Calculated properties

We ran DFT-r2SCAN on orthorhombic intermetallic ZrMoMn (Imma) and found that its states at the Fermi level is 0.69 per eV per atom.
We ran r²SCAN+rVV10 on Sr2Sn3Bi3 (P-62m) and found that its states at the Fermi level is 0.37 per eV per atom.
When Ca2AgZn3Al4 (P-4m2) is calculated with DFT-r2SCAN, the states at the Fermi level is 0.36 per eV per atom.
When orthorhombic intermetallic TiVCo (Amm2) is calculated with DFT-r2SCAN, the states at the Fermi level is 0.79 per eV per atom.
We ran DFT-r2SCAN on tetragonal Pt4Si (platinum silicide) (I4/m) and found that its states at the Fermi level is 0.47 per eV per atom.
We ran DFT-r2SCAN on orthorhombic intermetallic VMnPd4 (Pmmm) and found that its states at the Fermi level is 0.60 per eV per atom.
When Sr2Zn2Si (C2/m) is calculated with DFT-r2SCAN, the states at the Fermi level is 0.41 per eV per atom.
We ran DFT-r2SCAN on cubic intermetallic Ag2ZnGa (Fm-3m) and found that its states at the Fermi level is 0.19 per eV per atom.
We ran r²SCAN+rVV10 on orthorhombic intermetallic SrZn2Bi2 (Fmmm) and found that its states at the Fermi level is 0.25 per eV per atom.
We ran DFT-r2SCAN on monoclinic intermetallic Ag7Au2In2 (C2/m) and found that its states at the Fermi level is 0.29 per eV per atom.
When hexagonal intermetallic YPtZn (P-62m) is calculated with DFT-r2SCAN, the states at the Fermi level is 0.77 per eV per atom.
When monoclinic intermetallic La3Pd4In7 (C2/m) is calculated with DFT-r2SCAN, the states at the Fermi level is 0.52 per eV per atom.
When tetragonal Mg2Ir5BeB2 (magnesium iridium beryllium boride) (P4/mbm) is calculated with DFT-r2SCAN, the states at the Fermi level is 0.35 per eV per atom.
When Hf5ZrZn4 (P4/mmm) is calculated with DFT-r2SCAN, the states at the Fermi level is 0.47 per eV per atom.
We ran DFT-r2SCAN on orthorhombic intermetallic La4CoSn8 (Pmm2) and found that its states at the Fermi level is 0.40 per eV per atom.
When monoclinic intermetallic Au6In2Sn (C2/m) is calculated with DFT-r2SCAN, the states at the Fermi level is 0.29 per eV per atom.
We ran r²SCAN+U on Ba4Y2Cu6NiO15 (Cm) and found that its states at the Fermi level is 0.15 per eV per atom.
When orthorhombic ruthenium monophosphide (Pnma) is calculated with DFT-r2SCAN, the states at the Fermi level is 0.20 per eV per atom.
We ran DFT-r2SCAN on orthorhombic Ti2Ru3Si (titanium ruthenium silicide) (Cmmm) and found that its states at the Fermi level is 0.13 per eV per atom.
We ran DFT-r2SCAN on tetragonal intermetallic MgPdPt6 (P4/mmm) and found that its states at the Fermi level is 1.04 per eV per atom.
We ran DFT-r2SCAN on Fe3Rh2Ir3 (Pmmm) and found that its states at the Fermi level is 0.90 per eV per atom.
When rhombohedral intermetallic Sc2Au2Zn15 (R-3m) is calculated with DFT-r2SCAN, the states at the Fermi level is 0.34 per eV per atom.
When tetragonal EuRu2GeAs (I4mm) is calculated with DFT-r2SCAN, the states at the Fermi level is 0.62 per eV per atom.
When tetragonal intermetallic ZrCo3Al2 (P4/mmm) is calculated with DFT-r2SCAN, the states at the Fermi level is 0.38 per eV per atom.
We ran DFT-r2SCAN on Rb7N12Se (R-3) and found that its states at the Fermi level is 0.38 per eV per atom.
We ran DFT-r2SCAN on WCoSi (Pnma) and found that its states at the Fermi level is 0.47 per eV per atom.
We ran DFT-r2SCAN on tetragonal intermetallic Sr2Pt3AgZn4 (P-4m2) and found that its states at the Fermi level is 0.34 per eV per atom.
When trigonal intermetallic BaSr2Ca4 (P3m1) is calculated with DFT-r2SCAN, the states at the Fermi level is 0.64 per eV per atom.
We ran DFT-r2SCAN on HfZn2Al3 (Cmmm) and found that its states at the Fermi level is 0.25 per eV per atom.
We ran DFT-r2SCAN on orthorhombic Mo3FeB3 (molybdenum iron boride) (Cmcm) and found that its states at the Fermi level is 0.41 per eV per atom.
We ran DFT-r2SCAN on monoclinic CoTi6N3 (cobalt titanium nitride) (P21/m) and found that its states at the Fermi level is 0.49 per eV per atom.
We ran DFT-r2SCAN on tetragonal intermetallic CaIr2Zn4 (I4/mmm) and found that its states at the Fermi level is 0.51 per eV per atom.